Computed values

- polar orthorhombic (Pca21) Hf0.5Zr0.5O2, (001) film at 0% biaxial strain, one quasi-random Hf16Zr16O64 cell, uniform polarization reversal with the polar and spacer layers swapping roles: PBEsol (remark: the same calculation in r2SCAN+rVV10 missed its lab check; real films switch at far lower fields) E_c (intrinsic, max. path slope, forward) 14.6 MV/cm, homogeneous-switching coercive field from the path's steepest slope, backward 14.4 MV/cm